First-principles data

rev-vdW-DF2//r²SCAN+rVV10 predicts that MoO2Cl2 adsorbed on a full inhibitor layer of (dimethylamino)trimethylsilane (bound by SiMe3(NMe2) + H* → SiC3H9* + C2H7N; 2.5 per nm²), less one molecule per cell, on α-cristobalite SiO2(101) slab terminated by single silanols at a coverage of 4.9 nm⁻² (surface cell area 1.63 nm²) (remark: not checked against measurements) has a molecular adsorption energy (negative if bound) of -0.58 eV.
ωB97M-V//r²SCAN+rVV10 gives tetraisopropoxohafnium adsorbed on amorphous Si3N4 film surface with NH2 and NH site densities of 4.3 and 4.3 nm⁻², respectively (surface cell area 2.33 nm²) (remark: not checked against measurements; one patch of a glass that a learned potential made; the slab has a lower form) a molecular adsorption energy (negative if bound) of -2.31 eV.
optB88-vdW//r²SCAN+rVV10 predicts that butylphosphonic acid adsorbed on OH-terminated amorphous Al2O3 (7.2 OH nm⁻²) (surface cell area 1.11 nm²) (remark: not checked against measurements; one patch of a glass that a learned potential made; the slab has a lower form) has a molecular adsorption energy (negative if bound) of -2.61 eV.
ωB97M-V//r²SCAN+rVV10 gives GeH4 adsorbed on Ge(100)-(2×1), with one H on each dimer atom (1.28 nm² cell) (remark: not checked against measurements) a molecular adsorption energy (negative if bound) of -0.28 eV.
optB88-vdW//r²SCAN+rVV10 predicts that bis(ethylcyclopentadienyl)ruthenium adsorbed on a full inhibitor layer of 3-hexyne (bound by hexyne + H* → C6H11*; 2.5 per nm²) on amorphous HfO2 with 6.7 OH per nm² (1.19 nm² cell) (remark: not checked against measurements; one patch of a glass that a learned potential made) has a molecular adsorption energy (negative if bound) of -0.98 eV.
r²SCAN+rVV10 predicts that HfCl4 adsorbed on a full inhibitor layer of butylphosphonic acid (bound by BuPO3H2 → PC4H10O3* + ½ H2; 5.4 per nm²) on bare (110) face of tungsten (surface cell area 1.48 nm²) (remark: not checked against measurements; the reference layer relaxed to a lower form) has a molecular adsorption energy (negative if bound) of -0.45 eV.
r²SCAN+rVV10 gives H2 adsorbed on a full inhibitor layer of acetylacetone (enol) (bound by Hacac → C5H7O2* + ½ H2; 2.5 per nm²) on bare (0001) face of ruthenium (surface cell area 1.57 nm²) (remark: this method missed its lab check on layers' densities and losses; the adsorbed molecule has a nearly broken bond) a molecular adsorption energy (negative if bound) of -0.48 eV.
rev-vdW-DF2//r²SCAN+rVV10 gives tricarbonyl(trimethylenemethane)ruthenium adsorbed on a full inhibitor layer of butylphosphonic acid (bound by BuPO3H2 + H* → PC4H10O3* + H2; 5.1 per nm²), less one molecule per cell, on Si(100)-(2×1) with two H per dimer, one on each dimer atom (surface cell area 1.18 nm²) (remark: not checked against measurements) a molecular adsorption energy (negative if bound) of -0.50 eV.
r²SCAN+rVV10 gives tricarbonyl(trimethylenemethane)ruthenium adsorbed on a full inhibitor layer of hexanethiol (bound by HexSH → C6H13S* + ½ H2; 6.1 per nm²) on bare Cu(111) (1.48 nm² cell) (remark: not checked against measurements) a molecular adsorption energy (negative if bound) of -0.32 eV.
optB88-vdW//r²SCAN+rVV10 gives bis(ethylcyclopentadienyl)ruthenium adsorbed on a full inhibitor layer of butanethiol (bound by BuSH + OH* → C4H9S* + H2O; 2.7 per nm²) on OH-terminated amorphous TiO2 (4.1 OH nm⁻²) (surface cell area 1.46 nm²) (remark: not checked against measurements; one patch of a glass that a learned potential made) a molecular adsorption energy (negative if bound) of -1.15 eV.
rev-vdW-DF2//r²SCAN+rVV10 predicts that tetrakis(dimethylamido)hafnium adsorbed on a full inhibitor layer of butanethiol (bound by BuSH → C4H9S* + H*; 5.1 per nm²) on bare C54-TiSi2(001) (1.57 nm² cell) (remark: not checked against measurements; the slab has a lower form) has a molecular adsorption energy (negative if bound) of -0.47 eV.
r²SCAN+rVV10 predicts that trimethoxy(propyl)silane adsorbed on TiN(111), with a full layer of O in the places of the next N, and H on one O in three (0.93 nm² cell) (remark: not checked against measurements; includes a surface proton's move) has a molecular adsorption energy (negative if bound) of -1.26 eV.
optB88-vdW//r²SCAN+rVV10 gives H2 adsorbed on a full inhibitor layer of aniline (bound by aniline → C6H6N* + ½ H2; 2.6 per nm²) on bare (110) face of molybdenum (surface cell area 1.54 nm²) (remark: r2SCAN+rVV10 missed its lab check on layers' densities and losses) a molecular adsorption energy (negative if bound) of -0.08 eV.